Task: estimate the PBEsol on r2SCAN geometries result for an added Ta atom in a-InGaZnO4 (+5 charge state, Fermi level at the middle of the gap, averaged over supercells using the most stable site in each) (remark: not checked against measurements; a learned potential made the glass).
Answer: solution energy (against bulk Ta) -8.68 eV and solution energy (against a free Ta atom) -17.61 eV

Task: estimate the DFT (r2SCAN) result for titanium aluminide (TiAl) (P4/mmm, No. 123) (L1_0, uniaxial tensile stress along [110] with the remaining stress components relaxed to zero) (remark: past the first instability in r2SCAN).
Answer: stiffness of the softest long-wavelength acoustic wave (at 7.5% tensile strain) 21.0 GPa, stiffness of the softest long-wavelength acoustic wave (at 10% tensile strain) 14.6 GPa and stiffness of the softest long-wavelength acoustic wave (at 12.5% tensile strain) 6.1 GPa

Task: estimate the DFT (r2SCAN) result for a Ga atom (bonded to 4 O; 2.93 Å from the defect) at an O vacancy holding two H (charge +2; as one H on metal and a hydroxyl; the missing O was bonded to 1 In, 1 Ga and 2 Zn; nearest metals Zn at 1.9 Å, Zn at 2.0 Å, Ga at 2.2 Å, In at 2.4 Å and Ga at 3.5 Å) in a-In–Ga–Zn–O with cation ratio In:Ga:Zn = 1:4:1 (remark: not checked against measurements; a learned potential made the glass; the structure isn't a minimum in HSE06; without the cell's charged background, about 0.2 eV higher per unit of positive charge; with the core hole its sign may differ).
Answer: initial-state Ga 1s binding-energy shift (relative to its element's mean in the defect-free film) 0.33 eV and initial-state Ga 1s binding-energy shift (relative to the same atom without the defect) 0.01 eV

Task: estimate the DFT (r2SCAN) result for C at the grain boundary of a Σ5 (001) twist bicrystal of fcc Ir (1.35 at/nm² of solute) (remark: this method missed its lab check).
Answer: segregation energy from its most stable site in bulk Ir (negative if bound) (most stable site) -1.21 eV

Q: What does r2SCAN+rVV10 give for an individual Si atom on an uncovered GaAs(110) substrate?
A: The distance to the nearest As atom (at the easiest hop's saddle) is 2.51 Å, the height above the clean surface's outermost atom (at the easiest hop's saddle) is 1.24 Å, the Bader charge (at the easiest hop's saddle) is 0.21 e and the magnitude of its Hirshfeld spin moment (at the easiest hop's saddle) is 0.04 μB.

Task: estimate the ωB97M-V/SMD//B3LYP-D4 result for aqueous-phase scission of the gallium–arsenic bond in Ga(OH)2(H2O)-AsH2 (a molecular model for GaAs) by HCl (3 additional explicit water molecules, 1 M preassociated etchant, incoming ligand binds to the metal first) (remark: this method missed its lab check; the metal has fewer neighbors than in many solids, so may react far more easily than its film; the metal may hold too few waters; ωB97M-V's barriers on metals are below measured ones).
Answer: gas-phase electronic part of the Gibbs energy barrier at 25 °C 107.3 kJ/mol, continuum solvation part of the Gibbs energy barrier at 25 °C -23.1 kJ/mol, zero-point part of the Gibbs energy barrier at 25 °C -10.8 kJ/mol, thermal enthalpy part of the Gibbs energy barrier at 25 °C -3.7 kJ/mol and entropic (-TΔS) part of the Gibbs energy barrier at 25 °C 11.5 kJ/mol

Task: estimate the PBEsol ΔSCF on r2SCAN+rVV10 geometries result for a C atom (in C6H17N2Si; bonded to 2 H and Si, and to Si of the surface) of reacted SiMe2(NMe2)2 (split into C6H17N2Si (on N and Si) and H (on N)) on β-Si3N4 (0001) surface without adsorbates (coverage = 0.67/nm2) (remark: its lab check passed, but had no case like this; the surface is metastable, as it has a lower form; other products may be lower).
Answer: core-level C 1s binding energy (from the vacuum level of the adsorbate-free surface, calibrated to one measured line) 289.42 eV

Task: estimate the harmonic transition-state theory on rev-vdW-DF2 result for the reaction Mo(C6H6)(CO)3* → Mo(cyclo[CCHCHCHCHCH])(CO)3* + H* on Mo(110) precovered with 11.4 H per nm² (1.75 nm² surface supercell) (remark: this method missed its lab check on clean surfaces' barriers; the barrier may be too high, as the path starts above the reactants' lowest state; may be too fast, as any rise to the separated fragments isn't counted).
Answer: log10 of the forward rate constant in s⁻¹ (200 °C) -8.8, log10 of the forward rate constant in s⁻¹ (300 °C) -4.7, log10 of the forward rate constant in s⁻¹ (400 °C) -1.9 and log10 of the reaction probability per collision from the gas (300 °C, if the layer doesn't block it) 0.0

Q: What does PBEsol with a finer k-mesh on r2SCAN+rVV10 geometries give for a shorted capacitor of wurtzite Al0.67Sc0.33N (0001) between Ti-ended TiN(111) electrodes (8 cation planes thick, ordered alloy with zigzag chains of the rarer cation, rock-salt TiN strained to fit the film, single domain, with Al in place of the metal of the electrode's first plane at its top interface, at the bottom electrode) (remark: the same calculation in r2SCAN+rVV10 missed its lab check; the electrode is strained by up to 5.6%; an interface reacted; includes any change in the interface's bonding)?
A: The change in the electron barrier on polarization switching (pointing away from the electrode minus toward it) is -0.96 eV.

Task: estimate the r2SCAN on HSE06 geometries result for a Si–Y defect pair (SiLa–YLa) in hexagonal lanthanum(III) oxide (P-3m1, No. 164) (charge 0, spin 1/2, about Cs symmetry, nucleus: La with 7 O at 2.39 to 2.88 Å, 3.69 Å from the atom with the most spin, mean of 2 alike) (remark: this charge is never the stable one; the isotropic part lacks core polarization).
Answer: isotropic ¹³⁹La hyperfine coupling a 32.7 MHz and axial ¹³⁹La hyperfine coupling b (A∥ = a + 2b) 9.23 MHz

Q: What does rev-vdW-DF2 give for the transition state for diffusion of N into the W(110) surface (the most weakly bound atom of an adsorbed layer of 10.5 N atoms/nm² (6 per cell), with the others left on the surface, between its most stable site on the surface and that up to 2.15 Å deep) (remark: the saddle leads to a state with another adatom moved)?
A: The vibrational frequency of N in the fixed host (lower of two modes across the path) is 559 cm⁻¹ and the vibrational frequency of N in the fixed host (higher of two modes across the path) is 839 cm⁻¹.

Task: estimate the DFT (r2SCAN) result for Hf0.5Zr0.5O2:(Sr,W) in the polar Pca2₁ phase, on 6.25% and 6.25% of cation sites respectively (zero pressure, one Hf14Zr14Sr2W2O64 SQS) (remark: not checked against measurements).
Answer: mean optical permittivity 4.93

Task: estimate the r2SCAN on r2SCAN+rVV10 geometries result for a surface Zr atom (bonded to 6 O, and to N of the adsorbate; 1.3 Å below the adsorbate-free surface's top heavy atom) beside the adsorbed product of the step O-H* + O-Hf(NMe2)3* → (O)2Hf(NMe2)2* + HNMe2 (earlier: Hf(NMe2)4 binds at O-H and loses NMe2 as HNMe2) on hydroxylated monoclinic ZrO2(-111), with 4.5 bridging OH per nm² (coverage 0.75 per nm²) (remark: the product may have lower forms).
Answer: Bader charge of Zr (ground state) 2.62 e and Bader charge of Zr (with the core hole, counting its charge) 2.64 e

Q: What does HISS give for a missing Si atom near the SiO2/4H-SiC(1-100) interface (5.6 Å into the 4H-SiC from interface 2, at a site bonded to 4 C, Fermi level at the VBM of 4H-SiC, against Si) (remark: one site in one model; the defect moves or rebonds away from this site; not checked against measurements)?
A: The formation energy (charge +2) is 4.08 eV, the formation energy (charge +1) is 5.54 eV and the formation energy (charge 0) is 7.97 eV.

Q: What does r2SCAN on HSE06 geometries give for vanadium replacing Si in disilicon dinitride oxide (Si2N2O) (Cmc2_1, No. 36) (charge 0, spin 1/2, about C1 symmetry, nucleus: Si with 1 O at 1.62 Å and 3 N at 1.72 Å, 3.03 Å from the atom with the most spin, mean of 2 alike) (remark: the isotropic part lacks core polarization)?
A: The isotropic ²⁹Si hyperfine coupling a is -33.7 MHz and the axial ²⁹Si hyperfine coupling b (A∥ = a + 2b) is -2.05 MHz.

Q: What does r2SCAN+rVV10 give for Ho-substituted Pbca ZrO2 (antipolar orthorhombic), Ho/(all cations) = 12.5%, compensating O vacancy site fraction = 3.12% (zero pressure, one Zr28Ho4O62 SQS) (remark: not checked against measurements)?
A: The shortest edge of the pseudocubic cell is 5.081 Å, the middle edge of the pseudocubic cell is 5.143 Å and the longest edge of the pseudocubic cell is 5.273 Å.